Within Tersoff (force field), hexagonal ordered Si0.5Ge0.5 [P63/mmc] (+2.4% [11-20] uniaxial strain, lateral dimensions fixed) is found to have an energy relative to the unstrained structure of 6.161 meV/atom and a σ_uniaxial (tensile > 0) of 3.824 GPa.

γ-indium monoselenide [R3m] (under uniaxial strain of -2% in the [0001] direction) was studied in PBE+D3(BJ), where its energy relative to the unstrained structure equals 1.198 meV/atom and its σ_uniaxial (tensile > 0) equals -0.673 GPa.

rhombohedral ordered ScIn0.5Ga0.5O3 [R3] (+3% [1-100] uniaxial strain, lateral dimensions fixed) was studied in DFT (PBEsol), where its energy relative to the unstrained structure equals 9.428 meV/atom and its σ_uniaxial (tensile > 0) equals 8.638 GPa.

Within MACE-MPA-0 (machine-learned potential), monoclinic CoNiCuSn [P21/m] (under uniaxial strain of -0.75% in the [001] direction) is found to have an energy relative to the unstrained structure of 0.415 meV/atom and a σ_uniaxial (tensile > 0) of -1.381 GPa.